{"compound": "calcium cadmium arsenide (Ca₂CdAs₂)", "space_group": "Cmc2₁, #36", "system": "gap: own", "method": "MPB, on r²SCAN", "shortest wavelength with anomalous dispersion in a waveguide [nm]": 1038}
{"compound": "barium gallium oxide (Ba₅Ga₆O₁₄)", "space_group": "P2₁/c, #14", "method": "r2SCAN", "volume [Å³ per atom]": 16.1}
{"compound": "intermetallic Sc₃Cu₂Ga", "space_group": "P3̄m1, #164", "method": "r2SCAN", "root mean square Fermi velocity [10⁵ m/s]": 3.98, "ħω_p,a [eV]": 4.40, "b-axis plasma frequency [eV]": 4.40, "unscreened plasma frequency along c [eV]": 3.75}
{"compound": "RbAu(SO₄)₂", "space_group": "P1̄, #2", "method": "HSE06+D3", "heat of formation [eV atom⁻¹]": -1.28}
{"compound": "Cs₃BP₂", "space_group": "C2/c, #15", "method": "Boltzmann equation in r²SCAN", "average phonon linewidth-to-frequency ratio at room temperature from the Boltzmann transport equation with r2SCAN [%]": 8.75}
{"compound": "rhodium palladium boride (RhPdB)", "space_group": "Fdd2, #43", "method": "r2SCAN", "calculated E_gap [eV]": 0.00}
{"compound": "lanthanum ruthenium germanide (LaRuGe₂)", "space_group": "P2₁/m, #11", "system": "(111) surface plane", "method": "r2SCAN", "WF [eV]": 3.88}
{"compound": "yttrium gallium sulfide (Y₂GaS)", "space_group": "Cmcm, #63", "method": "Boltzmann equation in r²SCAN", "remark": "without scattering by electrons; metallic, and in good metals electrons carry most of the heat; the lattice part leaves out scattering by electrons, so may be too high", "lattice thermal conductivity anisotropy ratio κ_max/κ_min at room temperature (BTE, r2SCAN)": 2.45, "minimum over directions of the lattice thermal conductivity κ_l at room temperature from r2SCAN Boltzmann transport [W m-1 K-1]": 6.12, "isotropic average of the lattice thermal conductivity at room temperature at the r2SCAN level [W m-1 K-1]": 11.08}
{"compound": "strontium gold antimonide (Sr₂AuSb)", "space_group": "Fm3̄m, #225", "method": "HSE06 with independent particles", "electronic contribution to the relative permittivity from HSE06 bands at the independent-particle level": 18.79, "HSE06 absorption coefficient at 193 nm [per μm]": 102.86}
{"compound": "arsenopyrite-type RhP₂", "method": "HSE06", "calculated direct band gap [eV]": 1.16}
{"compound": "scandium nickel silicide (Sc₃NiSi₃)", "space_group": "C2/m, #12", "method": "r²SCAN, quasi-harmonic to first order", "r²SCAN orientation-averaged coefficient of linear thermal expansion at room temperature [ppm/°C]": 9.7, "r2SCAN average linear TEC in the range 300–1000 K [ppm/°C]": 10.7, "average Grüneisen parameter at room temperature (r2SCAN)": 1.52, "r2SCAN thermal pressure coefficient at room temperature [MPa/K]": 3.38}
{"compound": "calcium palladium aluminum silicide (CaPdAlSi₂)", "space_group": "I4̄m2, #119", "method": "r2SCAN", "volume [Å³ per atom]": 17.5}
{"compound": "ternary skutterudite Ge₃Ir₂S₃", "method": "r²SCAN's bands fitted to HSE06's (with spin-orbit coupling)", "energy gap E_g of the band structure used, at the HSE06+SOC level [eV]": 1.60}
{"compound": "calcium phosphide (CaP)", "space_group": "P6̄2m, #189", "method": "r2SCAN", "crystallographic density D_x [g/cm³]": 2.45, "energy relative to competing phases [meV/atom]": -35, "E_coh [eV atom⁻¹]": 4.02}
{"compound": "intermetallic Pt₈Au", "space_group": "Immm, #71", "method": "Eliashberg theory (on r²SCAN's linear response, with PBEsol's spin-orbit correction)", "r2SCAN electronic specific heat coefficient γ, including any spin-orbit correction [mJ/(mol K²)]": 35.33, "T_c (anisotropic Eliashberg, r2SCAN, any SOC correction included) [K]": 0.4, "electron-phonon coupling strength from r²SCAN with any correction for spin-orbit interaction": 0.42, "isotropic Eliashberg T_c (r2SCAN, SOC-corrected where applicable) [K]": 0.3, "clean-limit London penetration depth (r2SCAN, with any spin-orbit correction) [nm]": 41, "clean-limit coherence length (r2SCAN, with any SOC correction) [nm]": 1390}
{"compound": "manganese palladium germanide (MnPd₃Ge₂)", "space_group": "Pmc2₁, #26", "method": "PBEsol", "phonon contribution to the resistivity at room temperature along the best-conducting axis [uOhm cm]": 29.01, "average transport spin polarization P (phonon scattering only) [%]": 80, "magnitude of the average transport spin polarization (electron–phonon scattering only) [%]": 80, "max. current spin polarization P_max over all directions (e–ph scattering only) [%]": 82}